## β-Li3TaO4 [C2/c], Pt substituting for Li (site 3 of 3), 1 in 12
BEEF-vdW results
remark: doubtful: it includes the strain energy of another functional's geometry
substitution energy: 6.72 eV

## FeCa3N3 (001) [Cmcm, #63], thickness t = 9.9 Å
HISS results
largest spin moment on one atom: 2.463 μB

## Zn3HgSSe3 (010) [Cm, #8], thickness t = 10.0 Å
HSE results
ionization energy: 6.22 eV

## LiRhSe2 [P-3m1]
HSE results
remark: doubtful
mean electron mass: 0.49 m_e

## SrTeF6 (010) [C2/m, #12], thickness t = 9.5 Å
mBEEF results
electron affinity: 3.32 eV

## Sn4SbAs3S2Te8 [Cm, #8]
rev-vdW-DF2 results
energy of formation: -0.20 eV/atom

## AlMn [Pm-3m, #221]
HSE results
density of states within about 0.4 eV of the Fermi level: 0.305 states/eV per atom
spin polarisation near the Fermi level: -35.40 %
largest spin moment on one atom: 3.467 μB
expt.: AlMn (τ, P4/mmm): ordered moment 1.94 μB (for Mn)

## HfMnIr2Co2Al2 [P-4m2]
r²SCAN results
lattice constant a: 4.237 Å
lattice constant c: 6.126 Å

## HgZnMg6Se6Te2 [Cm, #8]
HSE results
energy of mixing from Mg3ZnSe3Te and Mg3HgSe3Te in the Pm structure: 0.405 meV/atom
hole mass (harmonic mean over directions): 0.368 m_e

## CuRhMg2Ba4 [P-6m2, #187], neutral Mg vacancy (V_{Mg}) (next to 3 Rh), supercell of 32 atoms
r²SCAN results
mean outward shift of the defect site's first shell of neighbours: 0.139 Å
largest shift of a host atom: 0.251 Å

## Zr2Pt3Si4 [Cmce]
r²SCAN results
lattice constant a: 5.464 Å
lattice constant b: 14.33 Å
lattice constant c: 7.184 Å
density: 10.39 g/cm³
mean distance to the nearest neighbour: 2.528 Å
shortest distance between two atoms: 2.403 Å

## Y7RuI12 [R-3], Sc substituting for Y (6-fold site), 1 in 14
r²SCAN results
density of states within about 0.4 eV of the Fermi level: 0.377 states/eV per atom
spin polarisation near the Fermi level: -22.89 %
net spin moment of the cell: 3.991 μB
largest spin moment on one atom: 0.679 μB

## HgCd4S3Se2 (100) [Imm2, #44], thickness t = 8.4 Å
TM results
electron affinity: 4.34 eV

## TaW6Al [P4/mmm], Zn substituting for Al, 1 in 4
HSE results
density of states within about 0.4 eV of the Fermi level: 0.529 states/eV per atom

## ordered Hf0.5Ti1.5Ga [Pmc21, #26], neutral Ti self-interstitial (Ti_{i}), relative to the pure elements, supercell of 24 atoms
HSE results
remark: doubtful: it includes the strain energy of another functional's geometry
defect formation energy: 2.48 eV

## Y2Sc2CSn2 (001) [I4/mmm, #139], thickness t = 15.5 Å
mTASK results
calculated band gap: 0.16 eV

## CrNa3Cl6 [P-31c, #163]
MS1 results
largest spin moment on one atom: 2.904 μB

## Mg5CaP4 (11-20) [P-3m1, #164], thickness t = 8.4 Å
BEEF-vdW results
ionization energy: 4.66 eV

## ordered In0.5Ga0.5P [Cm, #8]
r²SCAN results
energy of formation: -0.42 eV/atom

## In7P2Sb5 [Cm, #8], neutral In vacancy (V_{In}) (site 7 of 7), supercell of 42 atoms
HSE results
calculated gap between filled and empty levels: 0.000 eV

## Ni2MoSi2 (100) [P4/mbm, #127], thickness t = 16.8 Å
LDA results
work function: 5.41 eV

## stannite Cu2CdSiTe4 [I-42m], Bi substituting for Te, 1 in 16
SOGGA results
calculated gap between filled and empty levels: 0.000 eV

## C14 Mn2Nb, neutral Nb vacancy (V_{Nb}), 36-atom simulation cell, Nb-rich chemical potentials
LDA results
remark: doubtful: it includes the strain energy of another functional's geometry
defect formation energy: 3.59 eV

## TiMnPtAl [F-43m], (110) surface, 4.2 Å film
PBEsol+SOC results
remark: doubtful
largest spin moment on one atom: 3.014 μB
largest orbital moment on one atom, in size: 0.032 μB